Computed values

Crystal, Space group, Case, Functional, Remark, Result
SnSi5, Cmc21, "neutral silicon monovacancy (site 3 of 5), 36-atom cell", HSE06, doubtful: a label or description may not fit the structure that was computed, density of states within about 0.4 eV of the Fermi level 0.161 states/eV per atom
Pd4La2Sb3As, P-4m2, "neutral palladium monovacancy (site 2 of 3), 30-atom cell", r²SCAN+SOC, -, density of states within about 0.4 eV of the Fermi level 0.393 states/eV per atom
In2Y3La(110), Pmc21, 14.0 Å film, r2SCAN, doubtful: it includes the strain energy of another functional's geometry, surface energy 1.06 J/m²
InMg3O, Pm-3m, -, r2SCAN, -, formation energy -1.07 eV per atom